{"compound": "Ni4Cu2GaAl", "space_group": "Pmm2, No. 25", "method": "r²SCAN", "density ρ [g/cc]": 8.43, "E_coh [eV atom⁻¹]": 4.41, "Fermi-level density of states [per eV per atom]": 0.416}
{"compound": "YRu2Si2", "space_group": "I4/mmm", "method": "PBE", "density ρ [g/cc]": 6.89, "energy relative to competing phases [meV atom⁻¹]": -152, "E_coh [eV atom⁻¹]": 6.26, "Fermi-level density of states [per eV per atom]": 0.48}
{"compound": "La2MgO2Se2", "space_group": "P42/nmc", "method": "PBE", "density ρ [g/cc]": 5.27, "energy relative to competing phases [meV atom⁻¹]": 35, "E_coh [eV atom⁻¹]": 5.63}
{"compound": "ceria (CeO2)", "space_group": "Fm-3m", "method": "r²SCAN+U", "density ρ [g/cc]": 7.10, "observed": "density 7.13 g/cm³ (fluorite)"}
{"compound": "SrFe2Se4", "space_group": "I422, No. 97", "method": "r²SCAN+rVV10", "density ρ [g/cc]": 4.80, "E_coh [eV atom⁻¹]": 4.18}
{"compound": "OsC2O2I3", "space_group": "Cm, No. 8", "method": "r²SCAN+D3", "density ρ [g/cc]": 4.48, "energy relative to competing phases [meV atom⁻¹]": 39}
{"compound": "RbPt2Ge2", "space_group": "I4/mmm", "method": "r²SCAN", "density ρ [g/cc]": 8.61, "energy relative to competing phases [meV atom⁻¹]": 18, "E_coh [eV atom⁻¹]": 4.44, "Fermi-level density of states [per eV per atom]": 0.56}
{"compound": "YbScAs", "space_group": "I4/mmm, No. 139", "method": "r²SCAN+rVV10", "density ρ [g/cc]": 7.20, "energy relative to competing phases [meV atom⁻¹]": 21, "E_coh [eV atom⁻¹]": 4.33, "Fermi-level density of states [per eV per atom]": 0.67}
{"compound": "MnSnF6", "space_group": "R-3, No. 148", "method": "r²SCAN", "density ρ [g/cc]": 4.13, "energy relative to competing phases [meV atom⁻¹]": -90, "E_coh [eV atom⁻¹]": 4.29, "observed": "density 3.99 g/cm³ (LiSbF6 type, from X-ray cell)"}
{"compound": "NaBiTi2O6 (BNT)", "space_group": "R3, No. 146", "method": "r²SCAN+rVV10", "density ρ [g/cc]": 6.06, "energy relative to competing phases [meV atom⁻¹]": 11, "E_coh [eV atom⁻¹]": 5.76, "observed": "Na0.5Bi0.5TiO3 (alloy, rhombohedral perovskite, R3c): density 6.01 g/cm³ (ceramic, X-ray density, powder XRD Rietveld)"}
{"compound": "PdAs2O6", "space_group": "P-31m", "method": "r²SCAN", "density ρ [g/cc]": 6.14}
{"compound": "Rb2NiMnCl6", "space_group": "P4/mmm", "method": "r²SCAN+U", "density ρ [g/cc]": 3.37, "energy relative to competing phases [meV atom⁻¹]": 27}
{"compound": "Tl3PS6", "space_group": "C2", "method": "r²SCAN", "density ρ [g/cc]": 5.02, "E_coh [eV atom⁻¹]": 3.08}
{"compound": "Mn2PtBe2", "space_group": "Cmmm, No. 65", "method": "r²SCAN+rVV10", "density ρ [g/cc]": 9.10, "E_coh [eV atom⁻¹]": 4.49, "Fermi-level density of states [per eV per atom]": 0.418}
{"compound": "HfAuAl", "space_group": "P63mc, No. 186", "system": "without spin polarization", "method": "r²SCAN", "density ρ [g/cc]": 11.34, "E_coh [eV atom⁻¹]": 5.03}
{"compound": "CaMg3Zn2P4", "space_group": "P-3m1, No. 164", "method": "r²SCAN", "density ρ [g/cc]": 3.20, "energy relative to competing phases [meV atom⁻¹]": 4, "E_coh [eV atom⁻¹]": 3.21}
{"compound": "Na2PbP4O12", "space_group": "Cmme", "method": "r²SCAN", "density ρ [g/cc]": 3.75, "energy relative to competing phases [meV atom⁻¹]": 41, "E_coh [eV atom⁻¹]": 5.03}
{"compound": "Li2BaZnAs2", "space_group": "C2/m, No. 12", "method": "PBE", "density ρ [g/cc]": 4.56, "energy relative to competing phases [meV atom⁻¹]": -14, "E_coh [eV atom⁻¹]": 2.82}
{"compound": "ScGe (scandium monogermanide)", "space_group": "Cmcm, No. 63", "method": "PBE", "density ρ [g/cc]": 5.06, "energy relative to competing phases [meV atom⁻¹]": -37, "E_coh [eV atom⁻¹]": 4.76, "Fermi-level density of states [per eV per atom]": 0.52}
{"compound": "FeScSbO6", "space_group": "P312, No. 149", "method": "PBE", "density ρ [g/cc]": 5.23, "E_coh [eV atom⁻¹]": 5.26, "Fermi-level density of states [per eV per atom]": 0.43}
{"compound": "MnGe (manganese monogermanide)", "space_group": "P63/mmc, No. 194", "method": "r²SCAN", "density ρ [g/cc]": 6.51, "energy relative to competing phases [meV atom⁻¹]": 30, "E_coh [eV atom⁻¹]": 3.68, "Fermi-level density of states [per eV per atom]": 0.27}
{"compound": "Pd3AgCd4", "space_group": "P4/mmm, No. 123", "system": "without spin polarization", "method": "r²SCAN", "density ρ [g/cc]": 10.47, "E_coh [eV atom⁻¹]": 2.79, "Fermi-level density of states [per eV per atom]": 0.30}
{"compound": "Rb3Au3Sb2", "space_group": "R-3m, No. 166", "method": "r²SCAN", "density ρ [g/cc]": 6.73, "energy relative to competing phases [meV atom⁻¹]": -34, "E_coh [eV atom⁻¹]": 2.75}
{"compound": "Br", "space_group": "Cmcm", "method": "r²SCAN+D3", "density ρ [g/cc]": 4.20, "energy relative to competing phases [meV atom⁻¹]": 120, "Fermi-level density of states [per eV per atom]": 0.29, "observed": "Br2 (solid, Cmce): density 3.949 g/cm³ (249.65 K, X-ray)"}
{"compound": "A15 Ta3Si", "space_group": "Pm-3n", "method": "r²SCAN", "density ρ [g/cc]": 14.31, "energy relative to competing phases [meV atom⁻¹]": 181, "E_coh [eV atom⁻¹]": 7.44, "Fermi-level density of states [per eV per atom]": 1.15, "observed": "Ta3Si (PTi3 type, P42/n): density 14.11 g/cm³"}
{"compound": "Cu4FeS5", "space_group": "Imm2, No. 44", "method": "PBE", "density ρ [g/cc]": 4.39, "energy relative to competing phases [meV atom⁻¹]": 27, "E_coh [eV atom⁻¹]": 3.69, "Fermi-level density of states [per eV per atom]": 0.77}
{"compound": "Th2GeP2", "space_group": "P4/nmm", "method": "r²SCAN", "density ρ [g/cc]": 8.04, "energy relative to competing phases [meV atom⁻¹]": 102, "E_coh [eV atom⁻¹]": 5.80, "Fermi-level density of states [per eV per atom]": 0.27}
{"compound": "Sc4AsP3", "space_group": "R-3m", "method": "r²SCAN", "density ρ [g/cc]": 3.75, "energy relative to competing phases [meV atom⁻¹]": 2, "E_coh [eV atom⁻¹]": 5.31, "Fermi-level density of states [per eV per atom]": 0.11}
{"compound": "AgNiAsO4", "space_group": "R-3, No. 148", "method": "r²SCAN+U", "density ρ [g/cc]": 5.36}
{"compound": "FeBe3", "space_group": "Pmmn, No. 59", "method": "PBEsol", "density ρ [g/cc]": 4.28, "Fermi-level density of states [per eV per atom]": 0.10}
{"compound": "KAgSe", "space_group": "I4/mmm, No. 139", "method": "PBE", "density ρ [g/cc]": 3.19, "energy relative to competing phases [meV atom⁻¹]": 24, "E_coh [eV atom⁻¹]": 2.69, "observed": "KAgSe (PbFCl type, P4/nmm): density 4.84 g/cm³ (X-ray density, X-ray diffraction)"}
{"compound": "NH2Cl3", "space_group": "P21/m", "method": "r²SCAN+D4", "density ρ [g/cc]": 2.13, "energy relative to competing phases [meV atom⁻¹]": 257}